Simulation summary

| Formula | Space group | System | Functional | Result | observed |
|---|---|---|---|---|---|
| β-Zn2P2O7 | C2/m | - | AFQMC on cohesion (with the RPA's size correction) | AFQMC atomization energy per atom 4.85 eV/atom; ratio of the correlation contribution to the total cohesive energy 38 % | - |
| CsAl3(Se2O5)3(SeO3)2 | #190 | - | r2SCAN+rVV10 | ΔE_f -1.50 eV/atom | - |
| vanadium dihydride | #139 | - | r2SCAN meta-GGA | crystallographic density D_x 4.44 g/cc; E_hull (compound itself excluded from the hull) -97 meV atom⁻¹; E_coh 3.39 eV/atom; density of states at the Fermi energy 0.41 per eV per atom | VH2 (Fm-3m): density 4.51 g/cm³, cohesive energy 3.42 eV per atom |
| Rh2InTe | #14 | - | r2SCAN+rVV10 | ΔE_f -0.42 eV/atom | - |
| MgBeSi2As4 | #82 | - | HSE06 hybrid DFT | calculated band gap E_g 1.79 eV | - |
| AlSiO3 | #162 | - | HSE06 hybrid DFT | calculated minimum direct band gap 7.20 eV | - |
| KInTe2 | #140 | (211) slab | r2SCAN+rVV10 | surface energy γ 0.37 J m⁻² | - |
| Ta3SiC | Pnma | - | r2SCAN meta-GGA | shear modulus μ 128 GPa; Young's modulus E 329 GPa | - |
| ordered Hf0.5Ti0.5C | #166 | - | r2SCAN+DMFT at 600 K with a fixed double counting, paramagnetic | PM-state E_gap (DMFT) 0.0 eV; m*/m_band (DMFT) 1.02; largest DMFT instantaneous on-site magnetic moment (z component) 1.46 μ_B; largest long-time local moment (z component, paramagnetic DMFT) 0.00 μ_B | - |
| Rh7Pt | Fm-3m | - | r2SCAN meta-GGA | crystallographic density D_x 13.66 g/cc; E_hull (compound itself excluded from the hull) 7 meV atom⁻¹; E_coh 5.48 eV/atom; density of states at the Fermi energy 1.31 per eV per atom | - |
| Cs4SiS4 | #137 | (100) slab | r2SCAN meta-GGA | surface energy γ 0.18 J m⁻² | - |
| CuVAs2S6 | #1 | - | HSE06 hybrid DFT | calculated minimum direct band gap 1.76 eV | - |